Task: estimate the RPA@r2SCAN result for ordered Mo<sub>0.75</sub>W<sub>0.25</sub>Pt (Fmm2, orthorhombic).
Answer: ΔE<sub>mix</sub> vs. Pmma MoPt and Pmma WPt 4.114 meV atom⁻¹